Crystal  Case  Method  Remark  Result
4H-SiC  vacant C site adjacent to a Sc-on-Si substitution, lowest-energy structure taken separately for each charge  HSE06 hybrid DFT  not checked against measurements  minimum principal component of the elastic dipole tensor for q = 0 (positive = expansive) -0.1 eV; middle principal value of the elastic dipole tensor Pij at q = 0 (positive = expands the crystal) 7.9 eV; P1 in the 0 charge state (elastic dipole principal values ordered P1 ≥ P2 ≥ P3, positive for dilatation of the crystal) 13.1 eV
MgF2 surface with (110) orientation  ligand transfer F* + SiCl(CH3)3 → Cl* + SiF(CH3)3, which hands Cl to a top Mg atom (originally bonded to 5 F), cell area 1.58 nm²  ωB97M-V//r2SCAN+rVV10  not checked against measurements  E_ads before reaction (negative = bound) -1.02 eV; reaction energy with products still adsorbed, relative to the separated reactants -0.71 eV
bond-breaking step that turns adsorbed CH3CH2CH2CH into adsorbed CH3CH2CH2C plus hydrogen adatom on Al/Ru-terminated RuAl(110)  -  rev-vdW-DF2  this method missed its lab check; no saddle was found on the path  forward barrier on the proposed reaction coordinate, measured from the adsorbed reactant 0.21 eV
BN  recoiling N atom, hexagonal BN structure, bonded to 3 B, 192-atom cell at 0 K, at r2SCAN+rVV10's lattice, kicked about 3° off [10-10], 57° from pointing at a bonded neighbour, on a line that passes 0.1 Å from the B atom 2.9 Å ahead  r2SCAN molecular dynamics  not checked against measurements  Ed (any lasting lattice damage) 31.1 eV; minimum recoil energy to create a vacancy–interstitial pair of either the recoiling atom or another atom 31.1 eV
bare zinc-blende ZnS(110)  Si atom (in Cl3Si; bonded to 3 Cl, and to S of the surface) of reacted SiCl4 (split into Cl3Si (on S and Zn) and Cl (on Zn)), coverage = 0.82/nm2  HSE06 ΔSCF on r2SCAN+rVV10 geometries  not checked against measurements; other products may be lower  silicon 2p3/2 core-electron binding energy shift (ΔCEBE) from Si bonded to 4 Cl in gaseous SiCl4 -2.12 eV
clean (111) surface of rhodium  band of the up-and-down vibration of H bonded to three Rh (one mode per cell) at the reacting site before the step OMe* + H* → MeOH (earlier: MeOH dissociates at a bond to H), simulation cell of 1.0 nm²  rev-vdW-DF2  such values missed their lab check in r2SCAN+rVV10  band position (harmonic approximation) 1132 cm-1
clean (100) surface of TiN  one impact of a neutral 5 eV Cl atom, at normal incidence, trajectory 1.08 Å from the outermost N and 1.12 Å from Ti lying 0.2 Å below the top, 0 K substrate, depths referenced to the uppermost host atom, positive downward, negative above it  r2SCAN molecular dynamics  one trajectory, not a mean  projectile depth at 1.3 fs -3.22 angstrom; projectile depth at 10.8 fs -2.58 angstrom; projectile depth at 20.3 fs -1.96 angstrom; projectile depth at 34.3 fs -1.29 angstrom; projectile depth at 58.7 fs -1.58 angstrom; projectile depth at 75.8 fs -2.12 angstrom
Cl-doped Σ27 (115)[1-10] symmetric tilt grain boundary in fcc Cu  solute concentration per unit boundary area: 1.0 nm⁻²  DFT (PBEsol)  the same calculation in r2SCAN missed its lab check; may depend on the cell's size  most negative segregation energy among the sites, from the most stable site in bulk Cu (negative = attractive) -0.45 eV
layered hexagonal (held flat) Al0.75Sc0.25N with C on 4.17% of the anion sites and O on 4.17% of the anion sites  fully relaxed, single Al36Sc12C2N44O2 SQS  HSE06 on r2SCAN+rVV10 geometries  this method missed its lab check  calculated energy band gap (counting any defect levels) 2.8 eV
amorphous 1:4:1 indium-gallium-zinc oxide  Ga atom (neighbours O at 1.81, 1.84, 1.88 and 1.98 Å; nearest metal Zn at 2.82 Å; 2.61 Å from the defect) at interstitial H (charge +1; as a hydroxyl; nearest metals Ga at 2.5 Å, Ga at 2.6 Å, Ga at 2.6 Å, Ga at 3.1 Å and Ga at 3.2 Å)  r2SCAN ΔSCF  not checked against measurements; a learned potential made the glass; without the cell's charged background, about 0.2 eV higher per unit of positive charge  Ga 2p chemical shift in binding energy, referenced to the average of all Ga sites in the defect-free film 0.48 eV
the reaction HF* → F* + H* on Si-terminated tetragonal MoSi2(112) precovered with 9.7 F per nm²  1.24 nm² cell  RPBE//rev-vdW-DF2  not checked against measurements; the surface itself rearranges; may include a further rebuilding of the surface  reaction energy at infinite separation of the adsorbed species -0.55 eV
bare tetragonal SrTiO3(001), TiO2-ended  ordered monolayer of the thiol C6H6S (R-SH → RS* + H*, R = phenyl, H* on a surface anion), 2.2 × 10¹⁴ molecules/cm², 2 per cell  optB88-vdW on rev-vdW-DF2 geometries  this kind of calculation missed its lab check; such changes were mostly too negative  WF shift vs. uncoated substrate (flat-band vacuum-level step) 0.38 eV